First-principles data

SnGeSeTe (R-3m), R-3m order with 12% unlike pairs
functional: PET-MAD-S 1.6 (machine-learned potential)
energy relative to the R-3m order with 25% unlike pairs: -0.197 meV/atom

Pb₂STe (No. 166), R3m configuration, 50% heteroatomic pairs
functional: HSE06
energy relative to the R-3m order with 25% unlike pairs: -0.638 meV/atom